Calculated properties

cubic BAs, vanadium atom occupying a B lattice site, minimum-energy configuration at every charge state by r²SCAN (remark: not checked against measurements) → (0/−1) level relative to the valence band maximum 1.30 eV, pressure coefficient of the (0/-1) transition level relative to the valence band maximum -38 meV/GPa, pressure coefficient of EC − ε(0/-1) 31 meV/GPa
4H-SiC (P63mc), Ti on Si's site next to interstitial F, in its lowest form at each charge by r²SCAN (remark: its two charges lie on unlike sites or axes; not checked against measurements) → (+1/−1) level relative to the valence band maximum 0.81 eV, pressure coefficient of the (+1/-1) transition level relative to the valence band maximum -4 meV/GPa, pressure coefficient of EC − ε(+1/-1) 6 meV/GPa
zinc-blende CdTe (F-43m), interstitial Si by HSE (remark: a charge may not be stable; a lower state may be missing; the guest may have taken a host atom's site; spin-orbit coupling matters here, and is left out; this method missed its lab check) → (+4/+2) level relative to the valence band maximum 0.06 eV, (+4/+2) level's depth below the conduction band minimum 1.52 eV
one Ni interstitial in organosilicate glass (SiCOH) with one CH3 per Si, mean of per-cell minimum-energy sites by HSE06 on r2SCAN geometries (remark: not checked against measurements; the glass is a bond-switching model) → (+2/+1) level relative to the valence band maximum 1.26 eV, (+1/0) level relative to the valence band maximum 4.30 eV, (0/−1) level relative to the valence band maximum 5.23 eV
ordered In₀.₅Al₀.₅P (P-4m2), B_{P} defect by DD-RSH-CAM → (0/−1) level relative to the valence band maximum 0.62 eV, (0/−1) level's depth below the conduction band minimum 1.76 eV, (−1/−2) level relative to the valence band maximum 1.13 eV, (−1/−2) level's depth below the conduction band minimum 1.24 eV
rutile SnO2 (P42/mnm), vacancy of Sn, net spin 1 μB at charge -1 and 2 μB at charge -2, in a metastable form at charge -1 by HISS (remark: may be a broken-symmetry spin state; one charge is never the lowest (negative U); this method missed its lab check) → (−1/−2) level relative to the valence band maximum 2.35 eV, (−1/−2) level's depth below the conduction band minimum 1.70 eV
bixbyite In₂O₃ (Ia-3), Mn_{In} defect, 6-fold O-coordinated In site, mean distance 2.19 Å, total magnetic moment 3 μB for q = +1 and 4 μB for q = 0, metastable configuration for q = +1 by HSE → (+1/0) level relative to the valence band maximum 1.52 eV, (+1/0) level's depth below the conduction band minimum 1.08 eV
an adatom of Pd on free-standing monolayer GaS by dielectric-dependent range-separated hybrid r2SCAN (remark: the same atoms are lower as another defect; such values missed their lab check) → (0/−1) level relative to the valence band maximum 3.37 eV, (0/−1) level's depth below the conduction band minimum 0.93 eV, vacuum-referenced (0/-1) charge transition level -3.97 eV
zinc-blende GaP, Asᵢ defect by HSE (remark: a lower state may be missing; the guest may have taken a host atom's site; this method missed its lab check) → (+1/0) level relative to the valence band maximum 0.63 eV, (+1/0) level's depth below the conduction band minimum 1.63 eV
A-La₂O₃, V_{O}–Zr_{La}, minimum-energy configuration at every charge state by r²SCAN (remark: not checked against measurements) → (+3/+2) level relative to the valence band maximum 3.19 eV, pressure coefficient of the (+3/+2) transition level relative to the valence band maximum -32 meV/GPa, pressure coefficient of EC − ε(+3/+2) 34 meV/GPa
Si2CN4 (Aea2), W on C's site by G0W0@r2SCAN + r2SCAN relaxation energies (remark: spin-orbit coupling matters here, and is left out; less sure for a partly filled d or f shell; an unsure finite-size correction; the carriers may be the host's own; a charge may not be stable; the host's gap may be too narrow; not converged with the cell's size; not checked against measurements) → (−2/−3) level relative to the valence band maximum 5.79 eV
luzonite Ga₀.₇₅Al₀.₂₅As, C_{Al} defect, ordered phase of the alloy by r2SCAN with HSE06 band edges (remark: a charge may not be stable; this method missed its lab check) → (+1/0) level relative to the valence band maximum 1.16 eV, (+1/0) level's depth below the conduction band minimum 0.52 eV, (0/−1) level relative to the valence band maximum 1.33 eV, (0/−1) level's depth below the conduction band minimum 0.34 eV